Computed values

Crystal; System; Functional; Remark; Log10 of the equilibrium fractional coverage by the intact molecule, ignoring reactions (250 °C)
methylated a-SiO2 representing SiOCH, with surface densities of 2.8 nm⁻² for Si-CH3 and 1.4 nm⁻² for OH; TiI4 adsorbed, 10 Pa gas pressure, 1.45 nm² cell; transition-state theory on HSE06-D3(BJ)//r2SCAN+rVV10; "not checked against measurements; one patch of a glass that a learned potential made; the slab may have a lower form"; -5.6